Compound  Symmetry  Case  Theory  Remark  Result
substitutional rhenium on an tungsten site in a-W50Si20N30  -  mean over sites  r2SCAN  not checked against measurements; a learned potential made the glass  substitution energy (against bulk Re and bulk W) 0.36 eV
AlCpCl2 adsorbed on Al/Ru-terminated RuAl(110)  -  -  r2SCAN+rVV10//rev-vdW-DF2  the same calculation in rev-vdW-DF2 missed its lab check on binding energies; an adsorbate's ring lies on the surface, and has nearly left its metal; the slab's lower magnetic state isn't used  harmonic free energy of adsorption at 10 Pa (200 °C) -2.27 eV; harmonic free energy of adsorption at 10 Pa (300 °C) -1.96 eV; harmonic free energy of adsorption at 10 Pa (400 °C) -1.66 eV
rock-salt MgO  -  Nb dopant on a Mg site, charge +1, spin 1, about D4h symmetry, nucleus: Nb with 6 O at 2.11 to 2.18 Å, part of the defect and with the most spin  HSE06  transition-metal guests' couplings missed their lab check; the orbital term is left out, and may be large  axial ⁹³Nb hyperfine coupling b (A∥ = a + 2b) 48.6 MHz
SiO2/GaN system (polar GaN orientations)  -  added O atom (bonded to 3 Ga at 1.92 to 1.95 Å; 1.4 Å into the GaN from the interface at the Ga face (0001) of GaN) at an N vacancy with added O (charge -1; 1.4 Å into the GaN from the interface at the Ga face (0001) of GaN) in a stack  HSE06  one small model of the interface  intrinsic-atomic-orbital (IAO) charge of O (ground state) -0.73 e
gaseous SiMe3(Me-amd)  -  name: (N,N'-dimethylacetamidinato)trimethylsilane  G0W0@ωB97X-D3(BJ)//ωB97X-D3(BJ)  -  binding energy of occupied level 1 (counted from the highest, with levels of like energy grouped) 8.1 eV; binding energy of occupied level 2 (counted from the highest, with levels of like energy grouped) 9.0 eV; binding energy of occupied level 3 (counted from the highest, with levels of like energy grouped) 10.5 eV; binding energy of occupied level 4 (counted from the highest, with levels of like energy grouped) 11.7 eV; binding energy of occupied level 5 (counted from the highest, with levels of like energy grouped) 11.9 eV; binding energy of occupied level 6 (counted from the highest, with levels of like energy grouped) 13.2 eV
vitreous Si2N2O  -  reaction Si-N + CH3OH → Si-OCH3 + H-N of one molecule with one Si-N bond, lowest found in a search over such bonds  r2SCAN on r2SCAN+rVV10 geometries  the same calculation in r2SCAN+rVV10 missed its lab check on reaction energies; a learned potential made the glass; the attacked bond doesn't fully break  reaction energy (from the free gas and the empty glass, negative if favourable) -0.36 eV
decomposition Al(CH3)ClI* → AlClI* + CH3* on CuAl(001) in its η2 phase (Al/Cu-terminated, axes b < c < a)  -  -  r2SCAN+rVV10//rev-vdW-DF2  the same calculation in rev-vdW-DF2 missed its lab check; no saddle was found on the path  energy of the proposed path's top above the adsorbed reactant 0.63 eV; energy of the proposed path's top relative to the gas-phase reactant -1.67 eV
SiH3N(CH3)2 on iPr-amd-precovered Ni/Si-terminated NiSi(111) (1.3 iPr-amd/nm²)  -  1.54 nm² cell, iPr-amd: N,N'-diisopropylacetamidinate  rev-vdW-DF2  this method missed its lab check on clean surfaces; an adsorbed state may be short-lived  adsorption energy (negative if bound) -0.62 eV
bare anatase TiO2(101)  -  reaction Ti* + 4 CF3COOH(g) → Ti vacancy holding 4 H + Ti(CF3COO)4(g) at a top Ti atom (originally bonded to 5 O), 1.55 nm² cell  RPBE//r2SCAN+rVV10  r2SCAN+rVV10 missed its lab check on which materials etch; the last uptake includes an O atom's return to its site  overall reaction energy per atom removed 0.42 eV
tetragonal rutile SnO2  -  Au dopant on a Sn site, charge -1, spin 1, about D2h symmetry, nucleus: Au with 6 O at 2.13 to 2.16 Å, part of the defect and with the most spin  HSE06  transition-metal guests' couplings missed their lab check; the ground state is unsure; the orbital term is left out, and may be large  isotropic ¹⁹⁷Au hyperfine coupling a -143 MHz; axial ¹⁹⁷Au hyperfine coupling b (A∥ = a + 2b) -2.23 MHz
Al2O3 on As-terminated GaAs(001)  -  Al atom (bonded to 4 O at 1.79 to 1.91 Å and 1 Cl at 2.32 Å; bonded to the added Cl; 2.1 Å into the amorphous Al2O3 from the interface) at an As dangling bond (backed by two Ga) with added Cl (charge 0; 0.5 Å into the GaAs from the interface) in a stack  HSE06 ΔSCF  atoms' shifts narrowly missed their lab check; one small model of the interface; the passivant doesn't stay bonded at the defect; the defect has rebonded away from its first site; the frozen core made Al's shifts 12% off in test molecules  core-level Al 2p binding-energy shift (relative to the mean line inside the amorphous Al2O3 without the defect) -0.15 eV
In-Zn-O in the amorphous phase (In:Zn at. ratio 1:3)  -  O atom (neighbours Zn at 1.90 Å (which has 3 O), Zn at 2.01 Å (4 O), Zn at 2.02 Å (4 O), Zn at 2.04 Å (4 O); 2.41 Å from the defect) at an O vacancy (charge +2; the missing O was bonded to 4 Zn; nearest metals Zn at 1.9 Å, Zn at 2.1 Å, Zn at 2.4 Å, Zn at 2.9 Å and Zn at 2.9 Å)  r2SCAN ΔSCF  not checked against measurements; a learned potential made the glass; without the cell's charged background, about 0.2 eV higher per unit of positive charge  core-level O 1s binding-energy shift (relative to its element's mean in the defect-free film) 0.34 eV
a-InGaZnO (In:Ga:Zn = 1:3:6)  -  Zn atom (bonded to 4 O; 2.60 Å from the defect) at an O vacancy holding one H (charge -1; as H on metal; the missing O was bonded to 1 In, 1 Ga and 2 Zn; nearest metals Zn at 1.6 Å, Zn at 1.8 Å, Ga at 2.2 Å, In at 2.3 Å and Zn at 2.6 Å)  r2SCAN  not checked against measurements; a learned potential made the glass; it may ionize in a larger cell; metals trap two of the electrons, and in HSE06 such forms are almost never as stable as charge +1; without the cell's charged background, about 0.2 eV higher per unit of positive charge; with the core hole its sign may differ  initial-state Zn 1s binding-energy shift (relative to its element's mean in the defect-free film) 0.29 eV; initial-state Zn 1s binding-energy shift (relative to the same atom without the defect) -0.03 eV
a shorted capacitor of tetragonal (P4mm) PbZr0.5Ti0.5O3 (001) between Al(001) electrodes  -  16 cation planes thick, ending in (Zr,Ti)O2 below and PbO above, ordered alloy, fcc Al strained to fit the film, abrupt single-domain model, polarized toward the top interface, planes counted from the interface that the polarization points away from  r2SCAN+rVV10  not checked against measurements; an electrode reconstructed  out-of-plane polar cation-anion offset in cation plane 13 0.40 Å; out-of-plane polar cation-anion offset in cation plane 14 0.53 Å; out-of-plane polar cation-anion offset in cation plane 15 0.39 Å; out-of-plane polar cation-anion offset in cation plane 16 0.84 Å
reactant complex of the gas-phase abstraction Ni(tmeda)Cl2 + NH2 → Ni(CH3N(CH2)CH2CH2N(CH3)CH3)Cl2 + NH3  -  doublet; tmeda: tetramethylethylenediamine  PW6B95-D3(BJ)//ωB97X-D3(BJ)  not checked against measurements; spin-contaminated  enthalpy at 298 K relative to the separated reactants -82.0 kJ/mol
interfacial diffusion of Si along the N-terminated Cu(111)–TiN(111) coincidence boundary  -  matched at 4:3 surface cells, rotated by 30°, TiN strained by -2.4% and -2.4%  RPBE  the same calculation in r2SCAN missed its lab check; an idealized interface  migration barrier of the pair of substitutional Si and a vacancy on Cu sites (along [-101]) 0.66 eV; migration barrier of the pair of substitutional Si and a vacancy on Cu sites (along [1-21]) 0.66 eV
amorphous In-Ga-Zn oxide (In:Ga:Zn = 1:4:1)  -  Ga atom (bonded to 5 O; 2.89 Å from the defect) at interstitial H (charge +1; as a hydroxyl; nearest metals Zn at 2.4 Å, Ga at 2.6 Å, In at 2.7 Å, Ga at 2.9 Å and Ga at 3.3 Å)  r2SCAN  such values missed their lab check; a learned potential made the glass  quadrupole coupling C_Q of ⁷¹Ga 16.5 MHz; field-gradient asymmetry η 0.14
interstitial hydrogen near the interface between Si3N4 and Si(111)  -  0.6 Å into the amorphous Si3N4 from interface 1, bonded to 1 N at charge +1, bonded to 1 Si at charge -1  HSE06  one site in one model; one charge is only metastable; the glass itself may hold the carrier; its depth differs with its charge; this method missed its lab check; includes rebonding  mass-weighted displacement ΔQ between the charge states (+1/-1) 6.6 amu^½ Å
alpha-quartz SiO2  P3221  P on Si's site next to Zr on Si's site, in its lowest form at each charge  DD-r2SCAN  not checked against measurements  lowest principal value of the elastic dipole (positive if it expands the crystal) (charge +1, Fermi level at the valence band top) -4.1 eV; middle principal value of the elastic dipole (positive if it expands the crystal) (charge +1, Fermi level at the valence band top) 3.3 eV; highest principal value of the elastic dipole (positive if it expands the crystal) (charge +1, Fermi level at the valence band top) 9.7 eV
MoSi2(110) surface step SiHI(a) → SiI(a) + H(a) (tetragonal phase, Mo/Si-terminated)  -  -  RPBE//rev-vdW-DF2  only an estimate, as no saddle converged; further bonds break past the saddle  activation barrier from the adsorbed reactant 0.06 eV
diamond cubic Si  Fd-3m  C on Si's site next to Pt on Si's site, net spin 0 μB at charge 0 and 1 μB at charge -1  DD-r2SCAN  such values missed their lab check  emission width at 0 K (hole capture at charge -1) 0.11 eV
a free-standing (001) film of 6 cation layers cut from antipolar orthorhombic (Pbca) ZrO2  -  indexed on a 10.1 × 5.3 × 5.1 Å cell, bare, doped with 1 Ge for Zr per 53 Å² cell, dopants in the outermost cation layer  PBEsol on r2SCAN+rVV10 geometries  not checked against measurements  solution energy (taking up rutile GeO2 and giving off monoclinic ZrO2) -0.203 eV per Ge; change on doping in the vacuum-level step (face near the dopants minus far face) 0.28 eV
hexagonal BN  -  Mg dopant on a B site next to a C dopant on a N site, at the measured lattice, charge +1, spin 1/2, about Cs symmetry, nucleus: B with 3 N at 1.44 to 1.45 Å, 1.44 Å from the atom with the most spin, mean of 2 alike  r2SCAN on HSE06 geometries  in a test radical the isotropic part was over 25% off the all-electron value  isotropic ¹¹B hyperfine coupling a -11.2 MHz; axial ¹¹B hyperfine coupling b (A∥ = a + 2b) 3.39 MHz
ordered Hf0.5Zr0.5O2  P21  Ba dopant on a Zr site, an ordered alloy  r2SCAN  -  unpaired electrons (charge 0) 0.0; unpaired electrons (charge -1) 1; unpaired electrons (charge -2) 0.0
diffusion of the interstitial Cl in bulk WC-type TaN  -  -  PBEsol  not checked against measurements; the defect's lowest form includes an antisite, and might come apart; some host atoms leave their sites in the lowest form  migration barrier 3.60 eV
amorphous Ga-Zn oxide (Ga:Zn = 1:5)  -  Zn atom (bonded to 4 O; 3.35 Å from the defect) at interstitial H (charge -1; as a hydroxyl; nearest metals Zn at 2.2 Å, Zn at 2.4 Å, Zn at 2.4 Å, Zn at 2.4 Å and Zn at 2.8 Å)  LAK on r2SCAN geometries  such values missed their lab check; a learned potential made the glass; it may ionize in a larger cell; metals trap two of the electrons, and in HSE06 such forms are almost never as stable as charge +1; includes a lasting rearrangement of the glass  quadrupole coupling C_Q of ⁶⁷Zn 13.9 MHz
AlN(10-10) surface with every topmost Al capped by one OH and every topmost N by one H  -  adsorbed product of the step O-H* + InMe3 → O-InMe2* + CH4, coverage 1.08 per nm²  r2SCAN on r2SCAN+rVV10 geometries  the surface is metastable, as it has a lower form; the product may have lower forms  shift of the vacuum level by the adsorbate (relative to the adsorbate-free surface) -0.08 eV
MoO2F2 adsorbed on Mo(110) precovered with 10.7 F per nm²  -  1.12 nm² cell  RPBE//rev-vdW-DF2  the same calculation in rev-vdW-DF2 missed its lab check on clean surfaces; the layer rearranges into a higher form than its reference, and a lower one may exist; the layer has a lower arrangement that the search missed  adsorption energy (negative if bound) -1.30 eV
In-Zn-O in the amorphous phase (In:Zn at. ratio 1:5)  -  O atom (neighbours Zn at 1.93 Å (which has 4 O), Zn at 1.97 Å (4 O), In at 2.08 Å (5 O)), defect-free, quenched sample 1, 1 eV broadening, energy scale calibrated to ZnO's measured peak  r2SCAN with a full core hole  such values missed their lab check; a learned potential made the glass  onset of the O K-edge absorption (where the cross-section reaches 0.25 Mb) 531.22 eV; centroid of the O K-edge absorption (over 528 to 548 eV) 538.39 eV; peak energy of the O K-edge absorption (1st of 2 peaks) 534.6 eV; peak energy of the O K-edge absorption (2nd of 2 peaks) 547.3 eV
IrO2  P42/mnm  Si migration by the vacancy mechanism, on Ir's site, paired with a vacancy of Ir  r2SCAN  not checked against measurements; activation energies built on it missed their lab check  migration barrier (in all three dimensions) 4.34 eV; top of the highest hop in which the guest moves (above the lowest guest-vacancy pair) 2.62 eV
zinc-blende GaP  -  H in an interstitial position next to an O dopant on a P site, charge 0, atom: O with 3 Ga at 1.98 to 1.99 Å, part of the defect  HSE06 ΔSCF on r2SCAN geometries  such values missed their lab check; one k-point can split like atoms by about 0.3 eV  core-level O 1s binding-energy shift (relative to O on P's site at charge +1) -0.64 eV
transition state for diffusion of O into the Al-terminated γ-TiAl(110) surface  -  indices of the four-atom cell, the most weakly bound atom of an adsorbed layer of 10.2 O atoms/nm² (7 per cell), with the others left on the surface, between its most stable site up to 2.15 Å deep and that 2.15 to 5 Å deep  rev-vdW-DF2  -  vibrational frequency of O in the fixed host (lower of two modes across the path) 357 cm⁻¹; vibrational frequency of O in the fixed host (higher of two modes across the path) 583 cm⁻¹